Relaxed structures from a DFT study of the reaction SiH2Cl2(g) → SiHCl2* + H* (dissociative adsorption) at the two atoms of one dimer (bare Si and bare Si) on otherwise H-covered 3C-SiC(001)-2×1

They can include metastable forms and reference structures, such as a clean host or a free molecule. Learned potentials proposed many of the starting structures, and made any amorphous part.

A slab (C48Cl2H32Si65), relaxed in r2SCAN+rVV10 with the first 48 atoms held:
147
Lattice="12.311 0 0 0 12.311 0 0 0 25" pbc="T T F"
H 1.539 1.739 6
H 4.617 1.739 6
H 7.694 1.739 6
H 10.772 1.739 6
H 1.539 4.416 6
H 4.617 4.416 6
H 7.694 4.416 6
H 10.772 4.416 6
H 1.539 7.895 6
H 4.617 7.895 6
H 7.694 7.895 6
H 10.772 7.895 6
H 1.539 10.572 6
H 4.617 10.572 6
H 7.694 10.572 6
H 10.772 10.572 6
Si 1.539 1.21 7.393
Si 4.617 1.21 7.393
Si 7.694 1.21 7.393
Si 10.772 1.21 7.393
Si 1.539 4.946 7.393
Si 4.617 4.946 7.393
Si 7.694 4.946 7.393
Si 10.772 4.946 7.393
Si 1.539 7.365 7.393
Si 4.617 7.365 7.393
Si 7.694 7.365 7.393
Si 10.772 7.365 7.393
Si 1.539 11.101 7.393
Si 4.617 11.101 7.393
Si 7.694 11.101 7.393
Si 10.772 11.101 7.393
C 0 1.539 8.399
C 3.078 1.539 8.399
C 6.156 1.539 8.399
C 9.233 1.539 8.399
C 0 4.617 8.399
C 3.078 4.617 8.399
C 6.156 4.617 8.399
C 9.233 4.617 8.399
C 0 7.694 8.399
C 3.078 7.694 8.399
C 6.156 7.694 8.399
C 9.233 7.694 8.399
C 0 10.772 8.399
C 3.078 10.772 8.399
C 6.156 10.772 8.399
C 9.233 10.772 8.399
Si 3.09 0 9.527
Si 6.144 0 9.526
Si 9.246 0 9.527
Si 12.299 0 9.526
Si 3.088 3.078 9.456
Si 6.144 3.077 9.454
Si 9.246 3.078 9.457
Si 12.298 3.078 9.457
Si 3.089 6.156 9.525
Si 6.148 6.156 9.526
Si 9.252 6.156 9.527
Si 12.298 6.156 9.528
Si 3.088 9.233 9.456
Si 6.143 9.234 9.455
Si 9.244 9.233 9.458
Si 12.297 9.233 9.457
C 1.538 3.079 10.535
C 7.689 3.075 10.53
C 1.537 9.233 10.535
C 7.686 9.234 10.533
C 1.539 0 10.576
C 4.618 0 10.629
C 7.694 0 10.574
C 10.774 0 10.627
C 4.616 3.077 10.584
C 10.773 3.078 10.588
C 1.54 6.156 10.576
C 4.619 6.156 10.627
C 7.699 6.156 10.573
C 10.775 6.156 10.631
C 4.616 9.234 10.586
C 10.773 9.233 10.588
Si 1.537 1.552 11.623
Si 7.698 1.551 11.621
Si 1.536 4.605 11.625
Si 7.738 4.604 11.62
Si 1.533 7.708 11.624
Si 7.735 7.705 11.626
Si 1.538 10.759 11.624
Si 7.696 10.759 11.623
Si 4.617 1.551 11.717
Si 10.772 1.552 11.716
Si 4.612 4.603 11.708
Si 10.769 4.606 11.727
Si 4.61 7.708 11.711
Si 10.767 7.706 11.727
Si 4.618 10.759 11.719
Si 10.771 10.76 11.717
C 0.02 1.546 12.761
C 3.059 1.545 12.759
C 6.176 1.546 12.761
C 9.214 1.542 12.757
C 0.024 4.614 12.769
C 3.062 4.609 12.757
C 6.169 4.601 12.757
C 9.216 4.604 12.759
C 0.022 7.698 12.768
C 3.058 7.705 12.753
C 6.162 7.705 12.772
C 9.215 7.708 12.758
C 0.02 10.765 12.761
C 3.059 10.766 12.76
C 6.177 10.764 12.761
C 9.213 10.769 12.757
Si 6.732 6.151 13.578
Si 0.347 0 13.79
Si 2.729 0 13.789
Si 6.508 -0.001 13.79
Si 8.888 0 13.787
Si 0.347 3.078 13.808
Si 2.728 3.077 13.801
Si 6.529 3.071 13.8
Si 8.909 3.083 13.801
Si 0.344 6.157 13.807
Si 2.733 6.159 13.771
Si 0.347 9.233 13.809
Si 2.729 9.234 13.804
Si 6.525 9.242 13.814
Si 8.906 9.229 13.802
Si 9.071 6.158 13.993
H 3.439 0.001 15.094
H 5.795 0.001 15.094
H 9.595 0.001 15.093
H 11.952 0.001 15.096
H 3.451 3.077 15.1
H 5.791 3.097 15.094
H 9.607 3.076 15.112
H 11.951 3.075 15.114
H 3.487 6.174 15.061
H 11.995 6.155 15.134
H 3.455 9.226 15.101
H 5.792 9.244 15.105
H 9.609 9.234 15.11
H 11.95 9.237 15.113
H 5.861 5.989 15.235
Si 5.607 5.639 16.702
H 4.513 4.668 16.813
Cl 7.342 4.886 17.403
Cl 5.127 7.391 17.594

A slab (C48Cl2H32Si65), relaxed in r2SCAN+rVV10 with the first 48 atoms held:
147
Lattice="12.311 0 0 0 12.311 0 0 0 25" pbc="T T F"
H 1.539 1.739 6
H 4.617 1.739 6
H 7.694 1.739 6
H 10.772 1.739 6
H 1.539 4.416 6
H 4.617 4.416 6
H 7.694 4.416 6
H 10.772 4.416 6
H 1.539 7.895 6
H 4.617 7.895 6
H 7.694 7.895 6
H 10.772 7.895 6
H 1.539 10.572 6
H 4.617 10.572 6
H 7.694 10.572 6
H 10.772 10.572 6
Si 1.539 1.21 7.393
Si 4.617 1.21 7.393
Si 7.694 1.21 7.393
Si 10.772 1.21 7.393
Si 1.539 4.946 7.393
Si 4.617 4.946 7.393
Si 7.694 4.946 7.393
Si 10.772 4.946 7.393
Si 1.539 7.365 7.393
Si 4.617 7.365 7.393
Si 7.694 7.365 7.393
Si 10.772 7.365 7.393
Si 1.539 11.101 7.393
Si 4.617 11.101 7.393
Si 7.694 11.101 7.393
Si 10.772 11.101 7.393
C 0 1.539 8.399
C 3.078 1.539 8.399
C 6.156 1.539 8.399
C 9.233 1.539 8.399
C 0 4.617 8.399
C 3.078 4.617 8.399
C 6.156 4.617 8.399
C 9.233 4.617 8.399
C 0 7.694 8.399
C 3.078 7.694 8.399
C 6.156 7.694 8.399
C 9.233 7.694 8.399
C 0 10.772 8.399
C 3.078 10.772 8.399
C 6.156 10.772 8.399
C 9.233 10.772 8.399
Si 3.09 0 9.527
Si 6.144 0 9.525
Si 9.246 0 9.526
Si 12.299 0 9.526
Si 3.087 3.078 9.456
Si 6.143 3.077 9.455
Si 9.245 3.078 9.458
Si 12.298 3.078 9.457
Si 3.088 6.155 9.525
Si 6.148 6.155 9.526
Si 9.252 6.155 9.527
Si 12.298 6.155 9.529
Si 3.087 9.233 9.456
Si 6.143 9.234 9.454
Si 9.246 9.233 9.457
Si 12.298 9.233 9.457
C 1.537 3.078 10.535
C 7.688 3.077 10.532
C 1.538 9.232 10.535
C 7.689 9.236 10.53
C 1.539 0 10.576
C 4.617 0 10.628
C 7.694 0 10.573
C 10.773 0 10.627
C 4.616 3.077 10.585
C 10.773 3.078 10.589
C 1.539 6.155 10.576
C 4.619 6.155 10.627
C 7.699 6.155 10.575
C 10.775 6.155 10.632
C 4.616 9.234 10.584
C 10.774 9.233 10.588
Si 1.538 1.552 11.624
Si 7.697 1.552 11.621
Si 1.534 4.604 11.625
Si 7.736 4.604 11.626
Si 1.536 7.706 11.625
Si 7.737 7.708 11.62
Si 1.538 10.759 11.624
Si 7.698 10.76 11.62
Si 4.617 1.551 11.718
Si 10.772 1.552 11.717
Si 4.608 4.602 11.711
Si 10.768 4.605 11.729
Si 4.609 7.709 11.708
Si 10.77 7.706 11.728
Si 4.616 10.76 11.716
Si 10.773 10.76 11.716
C 0.02 1.546 12.761
C 3.059 1.545 12.76
C 6.177 1.545 12.757
C 9.213 1.542 12.758
C 0.023 4.614 12.769
C 3.058 4.607 12.754
C 6.162 4.601 12.77
C 9.214 4.603 12.762
C 0.025 7.697 12.769
C 3.06 7.703 12.755
C 6.168 7.712 12.758
C 9.216 7.708 12.758
C 0.02 10.765 12.761
C 3.059 10.765 12.76
C 6.176 10.766 12.759
C 9.213 10.77 12.757
Si 6.72 6.158 13.573
Si 0.347 0 13.79
Si 2.729 0 13.789
Si 6.507 0.001 13.788
Si 8.888 0.001 13.787
Si 0.347 3.078 13.809
Si 2.728 3.077 13.804
Si 6.52 3.064 13.812
Si 8.903 3.08 13.805
Si 0.349 6.155 13.808
Si 2.742 6.154 13.779
Si 0.348 9.233 13.809
Si 2.73 9.233 13.804
Si 6.525 9.243 13.8
Si 8.908 9.23 13.799
Si 9.06 6.156 13.987
H 5.793 0.001 15.091
H 11.952 -0.001 15.096
H 3.45 3.084 15.103
H 5.772 3.058 15.094
H 9.605 3.073 15.114
H 11.948 3.075 15.113
H 3.511 6.147 15.056
H 11.987 6.155 15.129
H 3.455 9.229 15.102
H 5.786 9.221 15.094
H 9.601 9.233 15.113
H 11.949 9.236 15.112
H 3.439 12.309 15.094
H 9.593 12.309 15.094
H 5.813 6.25 15.192
H 7.472 7.598 16.438
Si 6.445 6.561 16.563
Cl 7.164 4.82 17.284
Cl 4.865 7.205 17.66

A slab (C48Cl2H32Si65), relaxed in r2SCAN+rVV10 with the first 48 atoms held:
147
Lattice="12.311 0 0 0 12.311 0 0 0 25" pbc="T T F"
H 1.539 1.739 6
H 4.617 1.739 6
H 7.694 1.739 6
H 10.772 1.739 6
H 1.539 4.416 6
H 4.617 4.416 6
H 7.694 4.416 6
H 10.772 4.416 6
H 1.539 7.895 6
H 4.617 7.895 6
H 7.694 7.895 6
H 10.772 7.895 6
H 1.539 10.572 6
H 4.617 10.572 6
H 7.694 10.572 6
H 10.772 10.572 6
Si 1.539 1.21 7.393
Si 4.617 1.21 7.393
Si 7.694 1.21 7.393
Si 10.772 1.21 7.393
Si 1.539 4.946 7.393
Si 4.617 4.946 7.393
Si 7.694 4.946 7.393
Si 10.772 4.946 7.393
Si 1.539 7.365 7.393
Si 4.617 7.365 7.393
Si 7.694 7.365 7.393
Si 10.772 7.365 7.393
Si 1.539 11.101 7.393
Si 4.617 11.101 7.393
Si 7.694 11.101 7.393
Si 10.772 11.101 7.393
C 0 1.539 8.399
C 3.078 1.539 8.399
C 6.156 1.539 8.399
C 9.233 1.539 8.399
C 0 4.617 8.399
C 3.078 4.617 8.399
C 6.156 4.617 8.399
C 9.233 4.617 8.399
C 0 7.694 8.399
C 3.078 7.694 8.399
C 6.156 7.694 8.399
C 9.233 7.694 8.399
C 0 10.772 8.399
C 3.078 10.772 8.399
C 6.156 10.772 8.399
C 9.233 10.772 8.399
Si 3.089 0 9.526
Si 6.143 0 9.525
Si 9.246 0 9.526
Si 12.299 0 9.526
Si 3.09 3.077 9.455
Si 6.146 3.078 9.456
Si 9.245 3.079 9.459
Si 12.298 3.077 9.456
Si 3.091 6.156 9.527
Si 6.144 6.156 9.527
Si 9.244 6.156 9.53
Si 12.297 6.156 9.527
Si 3.09 9.234 9.455
Si 6.146 9.233 9.456
Si 9.245 9.232 9.459
Si 12.298 9.234 9.456
C 1.538 3.075 10.529
C 7.694 3.082 10.539
C 1.538 9.236 10.53
C 7.694 9.229 10.54
C 1.538 0 10.574
C 4.617 0 10.625
C 7.695 0 10.571
C 10.773 0 10.627
C 4.62 3.075 10.582
C 10.771 3.08 10.59
C 1.538 6.155 10.574
C 4.619 6.155 10.627
C 7.692 6.156 10.583
C 10.77 6.156 10.632
C 4.62 9.236 10.582
C 10.772 9.231 10.59
Si 1.538 1.551 11.622
Si 7.695 1.55 11.621
Si 1.536 4.599 11.616
Si 7.687 4.607 11.636
Si 1.537 7.712 11.616
Si 7.687 7.704 11.636
Si 1.538 10.76 11.622
Si 7.695 10.761 11.621
Si 4.617 1.55 11.714
Si 10.773 1.551 11.718
Si 4.62 4.598 11.711
Si 10.772 4.606 11.723
Si 4.62 7.713 11.711
Si 10.772 7.705 11.723
Si 4.617 10.761 11.714
Si 10.773 10.76 11.718
C 3.062 4.598 12.737
C 3.062 7.712 12.737
C 0.021 1.546 12.76
C 3.058 1.544 12.756
C 6.177 1.541 12.754
C 9.212 1.545 12.754
C 0.022 4.609 12.761
C 6.164 4.607 12.775
C 9.214 4.614 12.777
C 0.022 7.702 12.761
C 6.164 7.704 12.775
C 9.214 7.697 12.777
C 0.021 10.765 12.76
C 3.058 10.767 12.756
C 6.177 10.77 12.754
C 9.212 10.766 12.754
Si 2.737 6.155 13.728
Si 0.349 0 13.79
Si 2.731 0 13.787
Si 6.505 0 13.787
Si 8.887 0 13.787
Si 0.35 3.078 13.809
Si 2.732 3.077 13.799
Si 6.504 3.065 13.807
Si 8.885 3.067 13.814
Si 0.387 6.155 13.775
Si 6.465 6.156 13.838
Si 8.842 6.155 13.775
Si 0.35 9.233 13.809
Si 2.732 9.234 13.799
Si 6.504 9.246 13.807
Si 8.885 9.244 13.814
H 3.406 6.154 15.049
H 3.442 0 15.091
H 5.793 0 15.09
H 9.598 0 15.09
H 11.953 0 15.095
H 5.793 3.041 15.109
H 9.604 3.035 15.108
H 3.459 3.082 15.094
H 11.947 3.08 15.11
H 12.146 6.156 15.14
H 3.459 9.23 15.094
H 11.947 9.23 15.11
H 5.794 9.27 15.109
H 9.604 9.276 15.108
Cl 9.688 6.155 15.654
Si 5.519 6.159 16.044
H 4.721 4.94 16.297
H 4.716 7.375 16.291
Cl 6.96 6.166 17.526
